Calculated properties

At the rev-vdW-DF2 level, Si2Cl6 adsorbed on bare Cu(100) (coverage 0.99 per nm², reacted: split into Si2Cl5 (on Cu) and Cl (on Cu), 1 Si-Cl bond opened) (remark: the same calculation in r2SCAN+rVV10 missed its lab check; other products may be lower) shows a ΔE_ads, reactive, from the gas phase (exothermic < 0) of -1.86 eV.

At the ωB97M-V//r2SCAN+rVV10 level, HBr adsorbed on Si(111), with one OH on each top Si atom (coverage 0.87 per nm², reacted: split into Br (unbound) and H (on O), 1 Br-H bond opened) (remark: not checked against measurements; an idealized termination; other products may be lower) shows a ΔE_ads, reactive, from the gas phase (exothermic < 0) of -0.48 eV.

At the r2SCAN+rVV10 level, AlMe2(OiPr) adsorbed on GaN(0001), with OH on three in four of the top Ga atoms and H2O on the rest (coverage 0.95 per nm², reacted: AlC5H14O (with H from the surface, on O)) (remark: not checked against measurements; the slab has an unscreened polarization field; counts from the monomer, though the vapour can be largely dimers; the surface is metastable, as it has a lower form; other products may be lower) shows a ΔE_ads, reactive, from the gas phase (exothermic < 0) of -2.26 eV.

At the ωB97M-V//r2SCAN+rVV10 level, HBr adsorbed on AlN(0001) with OH on 3/4 of the top Al atoms and H2O on the remaining 1/4 (coverage 1.00 per nm², reacted: split into Br (unbound) and H (on O), 1 Br-H bond opened) (remark: not checked against measurements; the slab has an unscreened polarization field; the surface is metastable, as it has a lower form; other products may be lower) shows a ΔE_ads, reactive, from the gas phase (exothermic < 0) of -0.91 eV.